First-principles data

Formula; Symmetry; System; Theory; Remark; Result
B2CSe; R3m, no. 160; -; rev-vdW-DF2; -; harmonic mean of the directional hole effective masses 0.364 m_e
Sb2SeTe2; R3m; sheet, 1 layer; PW91; -; harmonic mean of the directional hole effective masses 0.304 m_e
HgPdCs2ICl5; I4mm, no. 107; -; PW91; -; harmonic mean of the directional hole effective masses 0.629 m_e
InGaSe2; R3m; -; optB88-vdW; -; harmonic mean of the directional hole effective masses 0.110 m_e
Al2TeS; -; sheet; GLLB-SC; -; harmonic mean of the directional hole effective masses 0.231 m_e
MnCdTe2; P3m1, no. 156; -; r2SCAN; not the ground state; "harmonic mean of the directional hole effective masses 0.271 m_e; maximum site-projected spin moment 4.412 μB"
As2Se3; C2/m, no. 12; -; GLLB-SC; -; harmonic mean of the directional hole effective masses 0.283 m_e
PtS2; P-3m1, no. 164; two-dimensional (2D) nanosheet, 3 layers; PBE+D3(BJ); doubtful; harmonic mean of the directional hole effective masses 0.982 m_e
Al2B3As4P; Cm; -; PBEsol; doubtful: the gap is so narrow that the bands may be inverted; harmonic mean of the directional hole effective masses 0.272 m_e
SnHf2S6; C2/m, no. 12; two-dimensional (2D) nanosheet, 2 layers; r2SCAN+rVV10; -; harmonic mean of the directional hole effective masses 0.455 m_e
AuInS3; Cc, no. 9; -; PBEsol; doubtful; harmonic mean of the directional hole effective masses 1.500 m_e
HfSnPbCaO6; Pmm2, no. 25; -; PBEsol; -; harmonic mean of the directional hole effective masses 0.726 m_e
Al4ZnMgSe8; F-43m, no. 216; -; PBEsol+U; -; harmonic mean of the directional hole effective masses 0.569 m_e
W2S3Se; P2/m, no. 10; two-dimensional (2D) nanosheet, 1 layer; LDA; -; harmonic mean of the directional hole effective masses 0.442 m_e
SnGeS4; I41/a, no. 88; two-dimensional (2D) nanosheet, 1 layer; LDA; doubtful; harmonic mean of the directional hole effective masses 0.681 m_e
Li3PSeS3; Cm, no. 8; -; PBE+D3(BJ); doubtful; harmonic mean of the directional hole effective masses 1.224 m_e